MnNbCl6 (P-31m) was studied in rev-vdW-DF2, where its total magnetic moment per atom equals 0.50 μB/atom.

tetragonal SnBi₂Te₄ (I4̄m2, tetragonal) was studied in GGA-PBE, where its volume per atom equals 36.1 Å³/atom.

Within vdW-DF2, a 2D form of tungsten diselenide is found to have a valence band maximum below the vacuum level of 5.51 eV.

rhombohedral Mg₆ZnO₇ (R3̄m, rhombohedral) (-1.6% uniaxial deformation along [0001]) was studied in PET-OMAD-S+D3(BJ) (machine-learned potential), where its strain-induced change in total energy equals 2.459 meV per atom and its uniaxial stress (tension positive) equals -5.293 GPa.

hexagonal SrSnS₃ (P6₃mc, hexagonal) was studied in r²SCAN (remark: doubtful), where its electron band mass equals 0.71 mₑ.

monoclinic GaAlNSb (Pm, monoclinic) was studied in revTPSS, where its calculated band-gap energy equals 0.00 eV.

Within GGA-PBEsol, tetragonal Ba₃RhSbO₇ (I4mm, tetragonal) (remark: doubtful) is found to have a DOS near EF (about ±0.4 eV) of 0.247 states/eV per atom.

Within GGA-PBEsol, Mg2MnSe3 (C2/m) is found to have a formation enthalpy of -0.93 eV per atom.

Experiment gives Na3Sb (P63/mmc) a formation enthalpy of -200 kJ/mol. Within DFT-LDA, orthorhombic sodium antimonide (Pmm2, orthorhombic) is found to have a formation enthalpy of -0.24 eV per atom.

orthorhombic IrPtGe₂ (Pmn2₁, orthorhombic) (under biaxial strain of -0.8% in the (001) plane) was studied in PET-OMat-S (machine-learned potential), where its strain-induced change in total energy equals 1.756 meV per atom and its mean in-plane stress (negative in compression) equals -2.167 GPa.

tetragonal PbCaSn₂O₆ (P4/mmm, tetragonal) (at the lattice parameters of PbCaTi₂O₆) was studied in GGA-PBE, where its avg. NN distance rNN equals 2.117 angstrom and its average nearest-neighbor distance at the 6-coordinate Sn site equals 1.963 angstrom.

Within GGA-PBEsol, tetragonal WMoO₆ (P4cc, tetragonal) (-2.25% biaxial strain in (001), no Poisson relaxation) is found to have a strain-induced change in total energy of 8.551 meV per atom and a mean in-plane stress (negative in compression) of -4.649 GPa.